Computed values

Q: What does DFT-PBEsol give for a boron substitutional on carbon (6-fold site) in UCrC$_{2}$ (Pnma) (site fraction 1/16)?
A: The substitution energy E$_{sub}$ is 0.8 eV.